Calculated properties

At the LDA level, cubic BaSrOsH6 in No. 216 shows a hole conductivity effective mass (directional harmonic mean) of 3.582 mₑ, an isotropic shear modulus μ (Hill approximation) of 25.33 GPa, a modulus of elasticity (Hill average) of 65.61 GPa, a maximum zone-centre vibrational frequency of the computational cell of 1880 cm⁻¹, an energy relative to the composition-weighted average of Ba2OsH6 and Sr2OsH6 in their Fm-3m forms of 13.73 meV atom⁻¹ and a VRH Poisson's ratio of 0.295. According to r2SCAN+rVV10+SOC, monoclinic ZrSn2S2Se4 in No. 12 (remark: doubtful) has a hole conductivity effective mass (directional harmonic mean) of 0.357 mₑ. According to GGA-PBEsol, trigonal K2CuIrH6 in No. 164 (remark: doubtful) has a hole conductivity effective mass (directional harmonic mean) of 1.783 mₑ. According to LDA, monoclinic AlGe3C3N in No. 6 has a hole conductivity effective mass (directional harmonic mean) of 0.481 mₑ, an isotropic shear modulus μ (Hill approximation) of 153.7 GPa, a modulus of elasticity (Hill average) of 365.2 GPa, a maximum zone-centre vibrational frequency of the computational cell of 790.5 cm⁻¹, a VRH Poisson's ratio of 0.188 and a calculated Vickers hardness (empirical relation) of 23.21 GPa. According to GGA-PBEsol, Ba3SrTaNbO9 in P3m1 has a hole conductivity effective mass (directional harmonic mean) of 1.806 mₑ and a maximum zone-centre vibrational frequency of the computational cell of 824.7 cm⁻¹. According to LDA, HgZn4SSe4 in I-4m2 has a hole conductivity effective mass (directional harmonic mean) of 0.142 mₑ. According to OFR2, trigonal In3Ga5N8 in No. 156 has a hole conductivity effective mass (directional harmonic mean) of 0.273 mₑ. At the GGA-PBEsol level, monoclinic SrBiSe3 in No. 12 shows a hole conductivity effective mass (directional harmonic mean) of 0.282 mₑ, an isotropic shear modulus μ (Hill approximation) of 12.20 GPa, a modulus of elasticity (Hill average) of 32.37 GPa, a VRH Poisson's ratio of 0.327 and a polycrystalline longitudinal sound velocity of 2.906 km s⁻¹. According to LDA, tetragonal ScAl4P5 in No. 82 (remark: doubtful) has a hole conductivity effective mass (directional harmonic mean) of 0.736 mₑ. At the HLE16 level, trigonal GaSiO3 in No. 162 shows a hole conductivity effective mass (directional harmonic mean) of 0.695 mₑ. According to optB88-vdW, orthorhombic Rb2Ag2TiSe4 in No. 21 (remark: doubtful) has a hole conductivity effective mass (directional harmonic mean) of 0.773 mₑ. According to r²SCAN, monoclinic Zn3HgS3Se in No. 6 has a hole conductivity effective mass (directional harmonic mean) of 0.358 mₑ and a maximum zone-centre vibrational frequency of the computational cell of 312.8 cm⁻¹.